First-principles data

With PET-MAD-S 1.6 (machine-learned potential), we obtain for Sc4AuIn3 [P4/mmm] a mean atomic volume of 21.5 A^3/atom.